DFT results

Compound	Symmetry	Functional	Total magnetic moment per atom [Bohr magnetons per atom]
MnS	Fm-3m	LDA	1.78